Calculated properties

BSe (space group R-3m), at 3 GPa; PBEsol+D3; average electron effective mass: 0.32 m0
RuAl2 (space group Fddd), -2% biaxial strain in the (001) plane; PET-OMAD-S (machine-learned potential); volume per atom: 13.3 Å^3/atom
W4Ta3Mo9 (space group Pm-3m), +2.4% biaxial strain in the (110) plane, other dimensions held; r²SCAN; ⟨dNN⟩: 2.772 Å; minimum first-shell distance around Mo: 2.763 Å; longest Mo–neighbour distance in the first coordination sphere: 2.840 Å
SrCa2MoN4 (space group Pmn21); r2SCANh; calculated direct band gap: 3.699 eV; median optical transition energy: 6.916 eV
BaPdAgGa (space group R3m); GGA-PBEsol; enthalpy of formation: -0.46 eV atom⁻¹
Mg₆GeO₈ (space group Fm-3m, #225); HSE; calculated direct band gap: 6.244 eV
W₂MoSiC₄ (space group P3m1, #156), P3m1 chemical order, 30% hetero-pairs; GGA-PBEsol; electronic density of states near the Fermi level (within about 0.4 eV): 0.506 states/eV per atom; max. Γ phonon freq. (computed cell): 765.0 cm⁻¹; relative energy vs. the P3m1 ordering with 20% heteroatomic pairs: -0.075 meV atom⁻¹
In₆CN₂ (space group C2/m, #12); GGA-PBEsol; enthalpy of formation: 0.41 eV atom⁻¹